Formula; Symmetry; System; Method; Remark; Result
ruthenium (Ru); P6₃/mmc; Si on one Ru site paired with Cl displaced from the center of a second, vacant Ru site, supercell of 96 sites, pair distance 3.21 Å, ideal sites 2.71 Å apart, no shared host neighbours, Cl with 4 neighbouring Ru; DFT-r2SCAN; -; "change in total relaxation volume on association of the two defects 0.0 Å3; greatest distance moved by a host atom 0.09 Å; net Bader charge of silicon 0.29 e; minimum Si-Ru distance 2.59 Å; displacement of Si from the ideal lattice site 0.10 Å; net Bader charge of chlorine -0.49 e"
SeZn; -; Ge substituting for Zn, lowest-energy structure taken separately for each charge; DD-r2SCAN; not checked against measurements; "ε(+1/0) − E_v 1.46 eV; pressure coefficient of the (+1/0) charge transition level with respect to the valence band edge 24 meV/GPa; pressure derivative of the (+1/0) level depth below the conduction-band minimum 45 meV/GPa"
amorphous oxide of In and Zn in the atomic ratio 2:1; -; "O atom (bonded to 2 In and 2 Zn; 3.53 Å from the defect) at an O vacancy holding one H (charge +1; as H on metal; the missing O was bonded to 4 In; nearest metals In at 2.1 Å, In at 2.2 Å, In at 2.4 Å, In at 2.8 Å and Zn at 3.7 Å)"; LAK on r2SCAN geometries; "such values missed their lab check; a learned potential made the glass; the structure isn't a minimum in HSE06"; electric quadrupole coupling constant C_Q of the O-17 nucleus -1.99 MHz
hydroxylated monoclinic HfO2 (-111) facet with 2.3 terminal OH and 2.3 μ-OH groups per nm²; -; "F atom (bonded to Ti; accepting an H bond from O; one of 2 alike) of intact adsorbed TiF4, coverage 0.76 × 10¹⁴ cm⁻²"; r2SCAN on r2SCAN+rVV10 geometries; -; "net Bader charge of the fluorine atom in the ground state -0.66 e; Bader charge on F in the core-hole state, including the charge of the hole 0.03 e; screening electrons gained by the adsorbate with the core hole (Bader count, which overstates charge transfer) 0.29; spread of the F 1s initial-state shifts across like atoms (highest minus lowest) 0.07 eV"
decomposition of surface-bound Ni(C2H5)Cl to surface-bound Ni(C2H4)Cl and hydrogen adatom on Ni(111); -; -; rev-vdW-DF2; this method puts whole depositions too far uphill; reaction energy with each species adsorbed separately -0.39 eV
H interstitial in amorphous In-Ga-Mg-O (In:Ga:Mg = 1:1:1); -; 154-atom cell, configuration 1; r2SCAN + transition-state theory; "a learned potential made the glass; the activation energy is too high, to judge by measurements on In-Ga-Zn oxides; corrected for the glass's own relaxation"; "log₁₀(D / cm² s⁻¹) at 100 °C for E_F = E_CBM, including trapping at q = -1 -16.6; log₁₀(D / cm² s⁻¹) at 200 °C for E_F = E_CBM, including trapping at q = -1 -13.5; log₁₀(D / cm² s⁻¹) at 300 °C for E_F = E_CBM, including trapping at q = -1 -11.4; log₁₀(D / cm² s⁻¹) at 400 °C for E_F = E_CBM, including trapping at q = -1 -10.0"
gaseous HfMeF2; -; name: difluoro(methyl)hafnium; binary-encounter-Bethe (BEB) theory on G0W0 levels//ωB97X-D3(BJ); not checked against measurements; "σ_ion (total, electron impact, 50 eV) 9.23 Å²; σ_ion (total, electron impact, 70 eV) 10.0 Å²; σ_ion (total, electron impact, 100 eV) 10.0 Å²; σ_ion (total, electron impact, 200 eV) 8.35 Å²; σ_ion (total, electron impact, 500 eV) 5.15 Å²; σ_ion (total, electron impact, 1000 eV) 3.19 Å²"
rutile SnO2(110), hydroxylated with 4.7 terminal OH/nm² and 4.7 bridging OH/nm²; -; reaction O-H* + SnH4 → O-SnH3* + H2 (first ligand exchange), slab model with a 1.29 nm² lateral cell; RPBE//r2SCAN+rVV10; "r2SCAN+rVV10 missed its lab check on barriers; sensitive to the slab's thickness"; "ΔE‡ (from the adsorbed state) 1.11 eV; TS energy vs. separated reactants 1.30 eV; reverse barrier height with respect to the products in their adsorbed state 1.07 eV; overall barrier height, largest energy difference between any state and a later, higher one, counting desorption 1.30 eV"